{"formula": "isolated W adatom on Ti(0001) under 3% biaxial compressive strain", "xc": "DFT (PBEsol)", "remark": "functionals disagree on its spin; the clean slab's structure differs between functionals", "shortest distance to an Ti atom at the most stable adsorption site [Å]": 2.41, "z_ad − z_top(clean) at the lowest-energy site [Å]": 1.21, "abs(μ_spin) on the adatom (Hirshfeld, lowest site) [μ_B]": 0.00}